DFT results

Within r2SCAN meta-GGA, Ni₅Sb₂ [C2/m, No. 12] is found to have a R(450 nm) of 39 %, a R(550 nm) of 46 %, a R(633 nm) of 54 % and a R(650 nm) of 55 %.
ScCrNbO6 [P-31c] was studied in r2SCAN+U, where its distance to the convex hull equals 104 meV atom⁻¹ and its volumetric mass density equals 4.76 g/cm³.
Within r2SCAN meta-GGA, WCo2Ni [I4/mmm] is found to have a R(450 nm) of 62 %, a R(550 nm) of 58 %, a R(633 nm) of 55 % and a R(650 nm) of 55 %.
Au₅MnPd₁₂ [C2/m, No. 12] was studied in r2SCAN meta-GGA, where its Mn–Pd nearest-neighbor distance equals 2.76 Å, its Pd–Pd nearest-neighbor distance equals 2.76 Å, its Mn–Au nearest-neighbor distance equals 2.77 Å and its Pd–Au nearest-neighbor distance equals 2.78 Å.
Within r2SCAN+rVV10, Rb3Ag2PdBr9 [P-3m1] is found to have an atomic volume of 29.6 A^3/atom.
CaCo₄P₄Zr [P4/mmm, No. 123] was studied in r2SCAN meta-GGA, where its elastic modulus c11 equals 307 GPa, its elastic modulus c12 equals 63.9 GPa, its elastic modulus c13 equals 94.9 GPa, its elastic modulus c33 equals 222 GPa, its elastic modulus c44 equals 113 GPa and its elastic modulus c66 equals 98.0 GPa.
Experiment gives Cu7In3 (P-1) a formation enthalpy of -85 kJ/mol (δ). Within r2SCAN meta-GGA, delta-Cu₇In₃ is found to have a ΔH_f of -0.04 eV atom⁻¹.
Within r2SCAN meta-GGA, PdZr₅ [P4/mmm, No. 123] is found to have a Zr 4d partial density of states at the Fermi level per eV per Zr atom of 0.99 and a Pd 4d partial density of states at the Fermi level per eV per Pd atom of 0.25.
Hf₂PtV [P4/mmm, No. 123] was studied in r2SCAN meta-GGA, where its free-carrier plasma frequency equals 4.27 eV, its √⟨v_F²⟩ equals 4.30 ×10⁵ m/s, its ρ_0λ product equals 12.9 ×10⁻¹⁶ Ω m², its ω_p,min equals 3.62 eV, its maximum Drude plasma frequency equals 4.56 eV and its product of resistivity and electron mean free path along the most favourable axis equals 11.9 ×10⁻¹⁶ Ω m².
Pu₂S₆U [Immm, No. 71] was studied in r2SCAN meta-GGA, where its D(E_F) equals 0.36 per eV per atom.
Within HSE06 hybrid DFT, C₁₂H₈CuN₂O₄ [C2/c, No. 15] is found to have a calculated minimum direct band gap of 4.03 eV.
BiTaO4 [P-1] was studied in r2SCAN meta-GGA, where its number of 6s electrons per bismuth atom in filled states equals 1.8, its occupied Bi 6s band center relative to the valence band maximum equals -7.97 eV, its number of 6p electrons per bismuth atom in filled states equals 1.2, its occupied Bi 6p band center relative to the valence band maximum equals -3.71 eV, its number of 5d electrons per tantalum atom in filled states equals 2.3 and its occupied Ta 5d band center relative to the valence band maximum equals -4.08 eV.
B₂Ni₂Sc [C2/c, No. 15] was studied in r2SCAN meta-GGA, where its ħω_p (intraband, unscreened) equals 3.37 eV, its smallest principal value of unscreened ħω_p equals 2.73 eV, its lowest plasmon frequency equals 9.82 eV, its solar energy absorption of an opaque layer equals 46 %, its visible light transmission (VLT) through a 10 nm film equals 29 % and its width of the energy range where the principal components of Re ε differ in sign equals 0.00 eV.
Cs₃La₂NpSe₆ [C2/m, No. 12] was studied in r2SCAN+rVV10, where its average QTAIM charge of Cs equals 0.77 e, its average QTAIM charge of La equals 1.85 e, its average QTAIM charge of Np equals 1.82 e and its average QTAIM charge of Se equals -1.31 e.
Ba₃Ir₂Sn₄ [C2/m, No. 12] was studied in r2SCAN meta-GGA, where its average QTAIM atomic volume of Ba equals 29.0 Å^3, its average QTAIM atomic volume of Ir equals 27.6 Å^3 and its average QTAIM atomic volume of Sn equals 32.4 Å^3.
Sr2MgPt2In3 [Cm] was studied in r2SCAN meta-GGA, where its calculated fundamental gap including spin–orbit effects equals 0.00 eV.